First-principles data

| Compound | Space group | System | Functional | Remark | Result |
|---|---|---|---|---|---|
| Pt1 Sr1 Zn1 | P63/mmc, No. 194 | - | vdW-DF2 | doubtful | density of states N(E) averaged over approximately EF ± 0.4 eV 0.346 states/eV per atom |
| bcc Mo | - | rhodium at a substitutional site, 1 in 32 | DFT-r2SCAN | - | density of states N(E) averaged over approximately EF ± 0.4 eV 0.673 states/eV per atom |
| Fe1 In5 La1 | P4/mmm, No. 123 | magnesium substituting for indium (12-fold site), 1 in 20 | r2SCAN+rVV10 | not the ground state | density of states N(E) averaged over approximately EF ± 0.4 eV 0.515 states/eV per atom; near-EF spin polarization -21.16 %; total magnetization of the cell 8.371 Bohr magnetons; maximum spin magnetic moment on a single atom 2.504 Bohr magnetons |
| Mn3 Ni2 Re3 Si8 Y4 | I-42m, No. 121 | - | DFT-HSE06 | - | density of states N(E) averaged over approximately EF ± 0.4 eV 0.347 states/eV per atom; near-EF spin polarization -10.26 %; maximum spin magnetic moment on a single atom 4.013 Bohr magnetons; mixing energy relative to Y2Mn3NiSi4 and Y2Re3NiSi4 in the P-4m2 structure -9.925 meV per atom |